Simulation summary

## La2CuInS5 in Cmc21
r2SCAN results
constant-volume specific heat capacity at 298 K: 0.340 J/g·K

## IrGe4 in P3121, T/K = 600
r2SCAN results
phonon frequency below which 50% of the heat is carried: 42 1/cm
phonon frequency below which 90% of the heat is carried: 82 1/cm

## TiRhAs in Pnma
r2SCAN results
mean Ti on-site force constant: 125 N/m
mean Rh on-site force constant: 178 N/m
mean As on-site force constant: 216 N/m

## beta-gallium oxyhydroxide
r2SCAN results
electronic contribution to the dielectric constant: 3.64
ionic permittivity: 8.23
refractive index: 1.91
birefringence: 0.014
reflectance R (hν < Eg): 0.098
optical polarizability: 3.53 Å³ per formula unit
experiment: GaO(OH) (orthorhombic, Pnma): refractive index = 1.84 (single value)

## ZrZn in Pm-3m
r2SCAN results
(1/ρ)(dρ/dT) at 300 K: 0.35 % per K
specific electrical resistance at 77 K: 5.1 μΩ cm
ρ_wire (8 nm, 300 K, best of three axes): 93 μΩ cm
current-weighted electron mean free path at 300 K: 20 nm
τ_Drude (300 K): 49 fs
κel at 300 K from the Wiedemann–Franz relation: 26 W/m-K

## silver tetraiodozincate in Pmn21
r2SCAN+rVV10 and r2SCAN results
elastic stiffness constant C11: 21.1 GPa
elastic stiffness constant C12: 15.7 GPa
elastic stiffness constant C13: 12.3 GPa
elastic stiffness constant C22: 30.5 GPa
elastic stiffness constant C23: 14.6 GPa
elastic stiffness constant C33: 37.7 GPa

## NaGdCoWO6 in P21
r2SCAN+U and HSE06 results
remark: signs depend on the cell's orientation
piezoelectric stress constant (e14): 0.07 C/m²
piezoelectric stress constant (e16): 0.12 C/m²
piezoelectric stress constant (e21): 0.65 C/m²
piezoelectric stress constant (e22): 0.61 C/m²
piezoelectric stress constant (e23): 0.49 C/m²
piezoelectric stress constant (e25): -0.16 C/m²

## C6H10CdCl4N2 in P21/c
r2SCAN+rVV10 results
N-projected mean phonon frequency: 728 1/cm
H-projected mean phonon frequency: 1697 1/cm
Cd-projected mean phonon frequency: 103 1/cm
C-projected mean phonon frequency: 864 1/cm
Cl-projected mean phonon frequency: 146 1/cm